DFT (r2SCAN) gives the P63mc phase of GaN incorporating 2.7×10²¹ Ti atoms per cm³ in place of 6.25% of its Ga atoms (neutral-dopant supercell, cell held at the pristine r2SCAN lattice, mirror-only site symmetry, spin-orbit coupling omitted) (remark: not checked against measurements; another form is close in energy, and other methods may prefer it; dopant states pin the Fermi level, so the carrier count is an estimate) an average energy above EV of the second-lowest majority-spin Ti d-derived level in the CB of 4.54 eV, a bottom of the second-lowest Ti d level in the conduction band in the majority-spin channel, referenced to the valence band maximum of 4.04 eV, an E_top(second-lowest Ti d level, majority spin, in CB) − E_VBM of 5.19 eV, a fractional occupancy of the second-lowest Ti d-derived level in the conduction band, majority spin of 0.0 % and a Ti-projected weight of the second-lowest majority-spin Ti d level within the conduction band of 56 %.

LAK on r2SCAN geometries predicts that α-Ga2O3 (R-3c) with Ti on 6.25% of the Ga sites (2.6×10²¹ cm⁻³) (periodic array of neutral dopants, at the undoped r2SCAN lattice, site symmetry 1, no spin-orbit coupling) (remark: not checked against measurements; another form is close in energy, and other methods may prefer it) has an average energy above EV of the second-lowest majority-spin Ti d-derived level in the CB of 7.14 eV, a bottom of the second-lowest Ti d level in the conduction band in the majority-spin channel, referenced to the valence band maximum of 6.61 eV, an E_top(second-lowest Ti d level, majority spin, in CB) − E_VBM of 8.21 eV, a fractional occupancy of the second-lowest Ti d-derived level in the conduction band, majority spin of 0.0 % and a Ti-projected weight of the second-lowest majority-spin Ti d level within the conduction band of 46 %.

DFT (r2SCAN) predicts that the P63mc phase of ZnO incorporating 2.6×10²¹ Ti atoms per cm³ in place of 6.25% of its Zn atoms (neutral-dopant supercell, cell held at the pristine r2SCAN lattice, mirror-only site symmetry, spin-orbit coupling omitted) (remark: not checked against measurements; another form is close in energy, and other methods may prefer it) has an average energy above EV of the second-lowest majority-spin Ti d-derived level in the CB of 3.48 eV, a bottom of the second-lowest Ti d level in the conduction band in the majority-spin channel, referenced to the valence band maximum of 3.20 eV, an E_top(second-lowest Ti d level, majority spin, in CB) − E_VBM of 4.09 eV, a fractional occupancy of the second-lowest Ti d-derived level in the conduction band, majority spin of 0.0 % and a Ti-projected weight of the second-lowest majority-spin Ti d level within the conduction band of 75 %.